- AgAl2PSe2 (I-4m2), temperature: 300, doping: 19: r2SCAN complexity factor at 300 K under 10¹⁹ cm⁻³ electron doping 1.0, n-type power factor anisotropy at 300 K (best-axis peak over worst-axis value at the same doping) 10.0, N$_v$*K* for 10¹⁹ holes/cm³ at T = 300 K 6.7, p-type PF_best/PF_worst at 300 K and the optimal doping for the best axis 10.4